Calculated properties

According to DFT (r2SCAN), Rh4MoW in C2/m has a width of hyperbolic range of 0.00 eV and a mean interband ε2 from 800 to 2500 nm of 53.
According to r2SCAN+rVV10, NpAuCsTe3 in Cmcm has a sizes of spin moments (with spin-orbit coupling, Np) of 3.18 μB.